Computed values

HSE06 predicts that a Si vacancy with added 3 H near the interface of SiO2 on 4H-SiC(11-20) (Δz = 2.3 Å into 4H-SiC from interface 1) (remark: one site in one model; shallow levels aren't counted) has a stable charge with the Fermi level at the VBM of 4H-SiC of 0.00 e and a stable charge with the Fermi level at the CBM of 4H-SiC of -1 e.